formula  space group  method  ⟨d⟩ from the Cs site to its 6 NNs [Å]
CsSbSe2  P2/c  DFT (PBE)  3.720